Crystal, Case, Method, Remark, Result
bare Al(111), "N atom (bonded to 3 H, and to Al of the surface) of intact adsorbed NH3, coverage 0.91 per nm²", RPBE ΔSCF on r2SCAN+rVV10 geometries, not checked against measurements, "N 1s binding energy shift relative to N bonded to 3 H in gas-phase NH3, with the work function of the adsorbate-free surface added -0.85 eV"
amorphous InGaZnO4 with 6.9 OH groups/nm², "In atom (in C5H8InO3; bonded to 3 O, and to 2 O of the surface) of the adsorbed product of the step O-In(acac)2* + H2O → O-In(OH)(acac)* + Hacac (earlier: In(acac)3 binds at O-H and loses acac as Hacac), coverage 0.86 × 10¹⁴ cm⁻²", PBEsol ΔSCF on r2SCAN+rVV10 geometries, "not checked against measurements; one small patch, and a learned potential made the glass; the surface is metastable, as it has a lower form; the product may have lower forms", core-level In 3d5/2 binding-energy shift (relative to In bonded to 6 O in gaseous In(acac)3) -0.21 eV
monoclinic HfO2, "Mo on the Hf site (Mo_Hf), charge -3, spin 1/2, about C1 symmetry, nucleus: Mo with 5 O at 2.04 to 2.27 Å and 1 Hf at 2.74 Å, part of the defect and with the most spin", hybrid DFT (HSE06), "transition-metal guests' couplings missed their lab check; this charge is never the stable one; the orbital term is left out, and may be large", isotropic ⁹⁵Mo hyperfine coupling a 113 MHz; axial ⁹⁵Mo hyperfine coupling b (A∥ = a + 2b) 23.2 MHz
"van der Waals stack of 4 WSe2 layers ordered AbA, BcB, CaC, AbA from the bottom up", "stacking listed bottom to top, anions in uppercase", rev-vdW-DF2, not checked against measurements, average electrostatic potential at the atoms of layer 2 relative to those of layer 1 (layers numbered from the bottom) -42.8 mV; average electrostatic potential at the atoms of layer 3 relative to those of layer 2 (layers numbered from the bottom) -53.5 mV; average electrostatic potential at the atoms of layer 4 relative to those of layer 3 (layers numbered from the bottom) -62.2 mV
"(2×1) Si(100) with Cl on every dimer atom, one each", surface unit cell of 1.18 nm², HSE06//r2SCAN+rVV10, -, highest occupied state of the slab relative to the vacuum level -6.52 eV; conduction band minimum of the slab relative to vacuum -4.80 eV
amorphous In-Ga mixed oxide with a molar In-to-Ga ratio of 1:1, "In atom (bonded to 5 O; to 4 O without the defect; 3.31 Å from the defect) at an O vacancy (charge +2; the missing O was bonded to 3 In and 1 Ga; nearest metals Ga at 2.0 Å, In at 2.3 Å, In at 2.5 Å, In at 2.7 Å and In at 3.3 Å)", DFT (r2SCAN), "not checked against measurements; a learned potential made the glass; without the cell's charged background, about 0.2 eV higher per unit of positive charge; with the core hole its sign may differ", "ΔE_B(In 1s, initial state) with respect to the pristine-film In average 0.29 eV; change in the atom's initial-state In 1s binding energy on introducing the defect 0.07 eV"
bare Ru(0001) surface, "reaction Hf(NMe2)4 → Hf(NMe2)3* + NMe2* (Hf(NMe2)4 = tetrakis(dimethylamido)hafnium) at a full inhibitor layer of methoxytrimethylsilane (bound by SiMe3(OMe) → SiC4H11O* + ½ H2; 2.5 per nm²), less one molecule per cell,, at a gas pressure of 10 Pa, in a 1.57 nm² simulation cell", transition-state theory on optB88-vdW//r2SCAN+rVV10, "not checked against measurements; from a constrained structure, not a true saddle; with estimated vibrations", "log10 of the surface reaction rate constant relative to the adsorbed state, k in s⁻¹, T = 250 °C 9.1"
amorphous oxide with a metal composition of In:Ga:Zn = 1:1:4, "Ga atom (bonded to 4 O; 3.67 Å from the defect) at an O vacancy (charge +2; the missing O was bonded to 2 In and 2 Zn; nearest metals Zn at 2.4 Å, In at 2.4 Å, In at 2.4 Å, Zn at 2.9 Å and Zn at 3.4 Å)", HSE06 on r2SCAN geometries, such values missed their lab check; a learned potential made the glass, C_Q(⁷¹Ga) 15.4 MHz
bare Mo(110) surface, "reaction Ru(tmm)(CO)3 → C7H5O3Ru* + H* (by C-H scission; Ru(tmm)(CO)3 = tricarbonyl(trimethylenemethane)ruthenium) at a full inhibitor layer of bis(dimethylamino)dimethylsilane (bound by SiMe2(NMe2)2 → SiC6H17N2* + ½ H2; 2.0 per nm²), 1.54 nm² surface unit cell", optB88-vdW//r2SCAN+rVV10, "not checked against measurements; the inhibitors move aside, over an unknown barrier", energy of the adsorbed products relative to the separated reactants -0.71 eV
bare (100)-oriented Si0.5Ge0.5 surface reconstructed into a p(2×2) pattern of tilted dimers, "reaction Ge2H6 → GeH2(GeH3)* + H*, at a gas pressure of 10 Pa, in a 1.22 nm² simulation cell", transition-state theory on r2SCAN+rVV10, this method missed its lab check on sticking probabilities; a lower path may exist; one random arrangement of the alloy, "k_B T² d ln k/dT for the reaction from the adsorbed state at 250 °C 0.17 eV; log10 of the forward prefactor in s⁻¹ at 250 °C, with the adsorbed state as the initial state 11.6; log10 of the surface reaction rate constant relative to the adsorbed state, k in s⁻¹, T = 250 °C 10.0; decadic logarithm of the reverse reaction rate constant, k in s⁻¹, at 250 °C -3.2; log10 of the one-way (forward) rate per site in s⁻¹ at 250 °C, with no reverse reaction 3.9"
the gas-phase ligand exchange SiHCl3 + SiH2I2 → SiHCl2I + SiH2ClI, -, transition-state theory with Eckart tunneling on PBE0-D3(BJ)//ωB97X-D3(BJ), not checked against measurements, log₁₀[k_∞(100 °C)/(cm³ molec⁻¹ s⁻¹)] -36.0; log₁₀[k_∞(200 °C)/(cm³ molec⁻¹ s⁻¹)] -31.5; log₁₀[k_∞(300 °C)/(cm³ molec⁻¹ s⁻¹)] -28.6; log₁₀[k_∞(400 °C)/(cm³ molec⁻¹ s⁻¹)] -26.5
ferroelectric o-phase (Pca21) ZrO2 (001) layer between two grounded Zr-terminated ZrN (111) contacts, "abrupt monodomain MFM stack, ferroelectric of 8 cation layers, rs-ZrN strained to its lattice, P with respect to cubic fluorite", r2SCAN+rVV10, "this method missed its lab check; the electrode is strained by up to 6.2%; a band edge is near the Fermi level in r2SCAN+rVV10, so carriers may spill into the film; includes any change in the interface's bonding", "change in electron Schottky barrier height on polarization reversal (P away from minus toward the electrode) 0.39 eV; Φ_n(P away from electrode) − Φ_n(P toward electrode), scaled to a thick film 0.45 eV; effective screening length λ_eff 0.037 Å"
removal of one bromine atom from an isolated HfClBr3 molecule to leave HfClBr2, -, ωB97M-V//ωB97X-D3(BJ), not checked against measurements, D_0 4.44 eV
"aqueous conversion of [B(O2)(OH)3]²⁻ (tetrahedral, singlet, ligand bound by 1 O) to [BO(O2)(OH)]²⁻ (trigonal planar, singlet, ligand bound by 1 O)", "balanced by liquid water; ligand, in any protonation state: peroxide", PBE0-D3(BJ)/SMD//B3LYP-D4 with no outer waters, not checked against measurements, change in standard Gibbs free energy at 25 °C -4.8 kJ/mol
amorphous SiO2 with 4.1 OH groups/nm², "C atom (in a molecule with no bond to the surface; bonded to 3 H and C; C-C 1.52 Å) of intact adsorbed (2,4-dimethylpentadienyl)(ethylcyclopentadienyl)ruthenium, coverage 0.69 × 10¹⁴ cm⁻²", HSE06 ΔSCF on r2SCAN+rVV10 geometries, "its lab check passed, but had no case like this; one small patch, and a learned potential made the glass; the surface is metastable, as it has a lower form", C 1s XPS binding energy referred to the vacuum level of the surface before adsorption and calibrated to a single measured peak 289.84 eV
polar orthorhombic (Pca21) ZrO2 with Ca on 3.12% of the cation sites and compensating vacancies on 1.56% of the O sites, "(001) layer biaxially strained by 0%, one Zr31CaO63 quasirandom cell, no configurational averaging", r2SCAN+rVV10, -, effective coordination number of Ca 6.0; average bond length of Ca 2.300 Å; effective coordination number of Zr 6.7; average bond length of Zr 2.143 Å; effective coordination number of O 3.4; average bond length of O 2.144 Å
single Rh adatom on Rh(111) with the in-plane lattice expanded by 1.5% in both directions, -, transition-state theory on r2SCAN+rVV10 with PBEsol's prefactor, not checked against measurements; functionals disagree on its spin; the slab's magnetism may be an artefact, hopping rate per path in the easiest direction at 25 °C 2.3e+09 s⁻¹; hopping rate per path in the easiest direction at 100 °C 9.6e+09 s⁻¹; hopping rate per path in the easiest direction at 250 °C 4.8e+10 s⁻¹; hopping rate per path in the easiest direction at 400 °C 1.2e+11 s⁻¹
amorphous Ga-Zn mixed oxide with a molar Ga-to-Zn ratio of 2:1, "O atom (bonded to 3 Ga; 2.75 Å from the defect) at an O vacancy holding two H (charge 0; as two H on metals; the missing O was bonded to 3 Ga; nearest metals Ga at 1.6 Å, Ga at 2.2 Å, Ga at 3.1 Å, Zn at 3.2 Å and Ga at 3.3 Å)", DFT (r2SCAN), such values missed their lab check; a learned potential made the glass, ¹⁷O quadrupole coupling constant (C_Q) 5.53 MHz; EFG asymmetry parameter η 0.28
"hydroxylated MgO(111), with 13.1 bridging OH per nm²", "O atom (bonded to O of the surface; accepting 2 H bonds from O) of adsorbed atomic O, coverage 1.09 per nm²", r2SCAN on r2SCAN+rVV10 geometries, "at best metastable, as a reacted form is lower", ground-state Bader charge of O -0.59 e
4H-SiC, "Rh on the C site (Rh_C), Wyckoff 2a site, 4-fold coordinated by Si, mean neighbour distance 1.89 Å", DD-RSH-CAM, a charge may not be stable, "ZPL position for hole capture by a center of charge 0 2.62 eV; Franck–Condon shift for hole capture at charge 0 0.87 eV; average phonon energy for hole capture in charge state 0 51 meV; classical barrier for nonradiative hole capture in charge state 0 0.87 eV; free-to-bound emission peak (radiative hole capture, initial q = 0) 1.74 eV; free-to-bound emission linewidth at 300 K (hole capture in charge state 0) 0.57 eV"
CHCCHO/Co(0001), -, detailed balance with unit sticking on r2SCAN+rVV10//rev-vdW-DF2, the same calculation in rev-vdW-DF2 missed its lab check on binding energies, "desorption rate constant at 200 °C, log10(k/s⁻¹) -20.4; desorption rate constant at 300 °C, log10(k/s⁻¹) -13.6; desorption rate constant at 400 °C, log10(k/s⁻¹) -8.8"
parallel heterobilayer of PtSe2 on HfSe2 with AbC BcA stacking, "sites labeled bottom to top, uppercase for anions and lowercase for cations, strained to the same lattice parameter", r2SCAN+rVV10, not checked against measurements, calculated electronic band gap 0.81 eV
amorphous Ga-Zn mixed oxide with a molar Ga-to-Zn ratio of 5:1, "O atom (bonded to 3 Ga; 3.93 Å from the defect) at interstitial H (charge -1; as a hydroxyl; nearest metals Ga at 2.3 Å, Zn at 2.8 Å, Ga at 3.0 Å, Ga at 3.1 Å and Ga at 3.1 Å)", HSE06 on r2SCAN geometries, "such values missed their lab check; a learned potential made the glass; metals trap two of the electrons, and in HSE06 such forms are almost never as stable as charge +1", ¹⁷O quadrupole coupling constant (C_Q) 5.64 MHz
dissociation of B(NH2)⁺ into B and NH2⁺ in the gas phase, -, ωB97M-V//ωB97X-D3(BJ), not checked against measurements, ΔE of dissociation at 0 K 7.77 eV